Simulation summary

We ran Boltzmann equation in r2SCAN on LiNbO3-type zinc tin trioxide in R3c and found that its proportion of κL due to wave-like phonon tunnelling at 300 K (Boltzmann equation, r2SCAN) is 5.09 %, its κL anisotropy (max/min) at 300 K from the r²SCAN phonon BTE is 1.14, its minimum over directions of the lattice thermal conductivity κl at 300 K from r2SCAN Boltzmann transport is 7.70 W m-1 K-1, its mean phonon Γ/ω at 300 K (r2SCAN BTE) is 2.31 % and its Tr(κL)/3 (r2SCAN, T = 300 K) is 8.06 W m-1 K-1.

We ran linear response in r2SCAN on Ti3Co3BeB2 in P-62m (spin-orbit: if heavy) and found that its electron-phonon mass enhancement parameter λ at the r2SCAN level, after any spin-orbit coupling correction is 0.29.

When Ta6Zn7 in R-3m is calculated with r²SCAN, the median-to-maximum ratio of the plasma frequencies along the three principal axes is 0.72, the solar-weighted absorptance of a planar surface is 42 %, the T_vis (daylight, 200 nm thick film) is 0.00 %, the plasmonic FOM (−Re ε/Im ε) at 555 nm is 0.05, the R at 555 nm is 54 % and the reflectance difference between polarizations at 555 nm is 10 points.

We ran r²SCAN on Ca6FeN5 in R3c and found that its ΔHf is -0.9 eV per atom.

When Mg3Zr12N16 in R-3m is calculated with r²SCAN, the ΔHf is -1.6 eV per atom.

When BaFe2S3 in Pmc21 (gap: HSE06, wavelength: 193, period: 100, width: 30, height: 150) is calculated with Meep, on r2SCAN with the gap of HSE06, the wire-grid polarizer extinction ratio at 193 nm is 41.4 dB and the 193 nm transmittance as a wire-grid polarizer is 27 %.

When a PbSn2O6(311) slab in Pbcn is calculated with r²SCAN, the surface energy is 1.3 J/m2.

When ScZr2 in P6/mmm is calculated with PBEsol, the ΔHf is 0.0 eV per atom.

We ran r²SCAN on the (20-21) surface of MoB4 in P63/mmc and found that its surface energy is 2.9 J/m2.

We ran r²SCAN on NaCaBiN2 in Pmmm and found that its K0 is 31 GPa.

When BaV2Si4O12 in C2/m is calculated with r2SCAN+U, the shear modulus of elasticity is 51 GPa and the modulus of elasticity is 132 GPa.

When pyrochlore lead pyrotantalate is calculated with HSE06, the magnetic moment per atom is 0.0 μB/atom.

When RbSbTeSe in P1 is calculated with r2SCAN+rVV10, the shear modulus of elasticity is 6 GPa and the modulus of elasticity is 17 GPa.

We ran r2SCAN+U on BiMnGaO5 in P-1 and found that its K0 is 127 GPa.

We ran r²SCAN on Ag2GaAlTe4 in I-42m and found that its ΔHf is -0.4 eV per atom.

When ZrSnO4 in Cmmm is calculated with HSE06, the a-axis lattice thermal conductivity at 300 K (BTE, HSE06) is 24.85 W m-1 K-1, the κL along b at 300 K (BTE, HSE06) is 26.20 W m-1 K-1, the BTE-predicted c-direction phonon thermal conductivity κph at 300 K in HSE06 is 40.31 W m-1 K-1, the Λ50 at 300 K (phonon BTE, HSE06) is 63.6 nm, the average isotopically pure lattice thermal conductivity at 300 K (BTE, HSE06) is 31.34 W m-1 K-1 and the four-phonon scattering fraction for heat-carrying phonons at 300 K (BTE, HSE06) is 3.4 %.

When Cu6As4S9 in P21 is calculated with HSE06, the calculated band-gap energy is 0.7 eV.

We ran r²SCAN on ZnBeO2 in I-42d (temperature: 300) and found that its lattice thermal conductivity along [001] at 300 K obtained by solving the BTE with r2SCAN force constants is 23.48 W m-1 K-1.

We ran r²SCAN on GeNb9O9Br20F in Cm and found that its shear modulus of elasticity is 14 GPa and its modulus of elasticity is 35 GPa.

When SrIrAs in P4/nmm is calculated with r2SCAN, intrinsic part, bands filled at 300 K, the spin Hall conductivity (r2SCAN) is -58 ħ/e S/cm and the r2SCAN spin Hall conductivity with spin polarization parallel to the spin current is 165 ħ/e S/cm.

We ran HSE06 on ordered Hg0.5Cd0.5P2 in C2221 and found that its calculated band-gap energy is 1.0 eV.

When B20 cobalt monosilicide in P213 is calculated with r²SCAN, the magnetic moment per atom is 0.0 μB/atom.

When aluminum orthovanadate in Imma (carriers: holes) is calculated with a model fitted to full electron-phonon transport (PBEsol, on bands fitted to HSE06's), the optimal orientation-averaged p-type S²σ from a model fitted to full e-ph matrix elements is 4.9 μW/(cm K²).

We ran r2SCAN+rVV10 on a BiInS2(101) slab in P21/m and found that its work function is 4.8 eV.

We ran r2SCAN+rVV10 on a HgZnGeS4(100) slab in I-4 and found that its surface energy is 0.5 J/m2.

When Ga2Al4Sb3As3 in C2 is calculated with r2SCAN+rVV10, the average volume per atom is 26 A^3/atom.

We ran r²SCAN on LiBO2 in I-42d (temperature: 300) and found that its lattice thermal conductivity along the most conductive direction at 300 K (BTE, r2SCAN) is 37.77 W m-1 K-1, its mean κ_lat at 300 K with no phonon–isotope scattering (r2SCAN phonon BTE) is 36.41 W m-1 K-1, its Γ_4ph/Γ_total of heat-carrying phonons at 300 K (r2SCAN, BTE) is 4.0 %, its κ-weighted median phonon MFP (r2SCAN, BTE, 300 K) is 72.1 nm, its κ_lat along the a axis at 300 K from the phonon Boltzmann equation in r2SCAN is 33.94 W m-1 K-1 and its b-axis κl at T = 300 K obtained by solving the BTE with the r²SCAN functional is 33.94 W m-1 K-1.

When ZnPbP8 in P21/m is calculated with Boltzmann equation in r2SCAN, the proportion of κL due to wave-like phonon tunnelling at 300 K (Boltzmann equation, r2SCAN) is 3.60 %, the κL anisotropy (max/min) at 300 K from the r²SCAN phonon BTE is 2.71, the minimum over directions of the lattice thermal conductivity κl at 300 K from r2SCAN Boltzmann transport is 2.33 W m-1 K-1, the mean phonon Γ/ω at 300 K (r2SCAN BTE) is 1.33 % and the κl,avg (300 K, phonon BTE, r2SCAN) is 4.24 W m-1 K-1.

When rhombohedral LaOF in R-3m is calculated with r²SCAN, the K0 is 119 GPa.

When YGeSi in Cmcm is calculated with rev-vdW-DF2, the average volume per atom is 21 A^3/atom.

When SnTaO3N in Cm is calculated with r²SCAN, the average volume per atom is 12 A^3/atom.

We ran LDA on the (0001) surface of LaSn3 in R-3m and found that its surface energy is 0.6 J/m2.